SnSiC2 [P3m1] (+3% uniaxial strain along [1-100]) was studied in LDA, where its electron band mass equals 0.38 m_0.
CoNiAl2 [P4/mmm, no. 123] was studied in PBE (remark: doubtful: it includes the strain energy of another functional's geometry), where its enthalpy of formation equals -0.57 eV/atom.
Within PET-OMat-S (machine-learned potential), wurtzite AlSb (-2.25% [0001] uniaxial strain, lateral dimensions fixed) is found to have a ΔE vs. the undeformed cell of 4.950 meV per atom and a stress along the uniaxial loading direction (positive for tension) of -2.404 GPa.
Within PBE+D3(BJ), Nb2Mo2Se7Te [Pm, no. 6] is found to have an average volume per atom of 21.0 Å3/atom.
Fe6GeSi [P4/mmm, no. 123] (+1% (001) biaxial strain) was studied in SevenNet-0 (machine-learned potential), where its ΔE vs. the undeformed cell equals 1.009 meV per atom and its mean in-plane stress σ∥ (positive = tensile) equals 1.360 GPa.
PdCu7In4 [P-3m1] (+1% uniaxial strain along [11-20]) was studied in r2SCAN, where its DOS near EF (about ±0.4 eV) equals 0.220 states/eV per atom.
In experiments on unstrained MgTe (β, wurtzite, P63mc), the band gap is 3.49 eV (direct). Within HSE06@PBE, wurtzite MgTe [P63mc] (+3% uniaxial strain along [1-100]) is found to have a calculated band gap of 3.16 eV.
Within r2SCAN, Nb3MoO6 [R3, no. 146] (+1% (0001) biaxial strain) is found to have an out-of-plane strain normal to (0001) of -0.932 %.
Within r2SCAN, TaNiGe2Si2 [C2, no. 5] (P = 5 GPa) is found to have an average volume per atom of 14.3 Å3/atom.
Within PBEsol, GeSiO4 [Cmmm, no. 65] (uniaxial strain ε = +2% along [010]) is found to have an average volume per atom of 8.8 Å3/atom.
CrMoN2 [Pmm2, no. 25] (-1.5% (001) biaxial strain) was studied in PBE, where its average volume per atom equals 9.0 Å3/atom.
Within PBEsol, TaNb3N4 [P-6m2, no. 187] (uniaxial strain ε = -1.5% along [0001]) is found to have a unit-cell edge length a of 5.879 Å, a lattice constant c of 2.816 Å, a calculated density of 10.16 g/cm3, a mean distance to the closest neighbouring atom of 2.196 Å, a shortest center-to-vertex distance in the N coordination polyhedron of 2.190 Å and a longest N–X distance (X = first-shell neighbor) of 2.214 Å.
A free-standing 2D crystal of In5GaSe6 (isotropic in-plane strain of +2.4%) was studied in HSE06@PBE, where its calculated band gap equals 1.67 eV.
MoSSe [P-3m1, no. 164] (-3% (0001) biaxial strain) was studied in PBE+D3(BJ), where its average volume per atom equals 17.6 Å3/atom.
Cd4TeSe2S [P-42m, no. 111] was studied in PBEsol, where its C13 equals 45.38 GPa, its C33 equals 63.70 GPa, its C44 equals 21.87 GPa, its Poisson's ratio νH in the Hill approximation equals 0.365, its polycrystalline longitudinal sound velocity equals 3.597 km s⁻¹ and its vt (polycrystal) equals 1.659 km s⁻¹.
SrSc2NbO6 [R32] (at 1.5 GPa) was studied in PBEsol, where its average volume per atom equals 12.4 Å3/atom.